Simulation summary

| Crystal | Space group | Method | Remark | Energy of mixing from LiLuC2O6 and LiLuSi2O6 in the R-3 structure [meV/atom] |
|---|---|---|---|---|
| LiLuSiCO6 | R3 | r2SCAN+D3(BJ)-ATM | doubtful: the cell and its end members may not have kept one structure | 114.3 |